Calculated properties

glassy Si4O5N2, reaction Si-N + HBr → Si-Br + H-N of one molecule with one Si-N bond, single reaction site picked for a low TS: breaking bond 1.62 Å, first shell of attacked Si 4 N, first shell of leaving N 2 Si, angle at leaving atom 142° by r2SCAN+rVV10 (remark: a learned potential made the glass; the attacked bond doesn't fully break) -> computed Γ-point band gap of the product supercell 4.38 eV